Simulation summary

We ran RPBE on Ru diffusion along the Σ5 (210)[001] symmetric tilt grain boundary in fcc Cu (remark: the same calculation in r2SCAN missed its lab check) and found that its Ea along [001], with any defect formation energy included is 0.86 eV, its Ea along [12̄0], with any defect formation energy included is 0.96 eV, its change in diffusion activation energy from bulk to boundary (direction of lowest activation energy) is -1.34 eV and its activation energy in the easiest direction minus the bulk value, plus the segregation energy is -1.31 eV.

When diffusion of Hf along the (112̄2)[11̄00] symmetric tilt GB in hcp Ru is calculated with PBEsol (remark: the same calculation in r2SCAN missed its lab check), the Ea along [11̄00], with any defect formation energy included is 4.48 eV, the Ea along [112̄3̄], with any defect formation energy included is 3.89 eV, the change in diffusion activation energy from bulk to boundary (direction of lowest activation energy) is -1.23 eV and the activation energy in the easiest direction minus the bulk value, plus the segregation energy is -1.80 eV.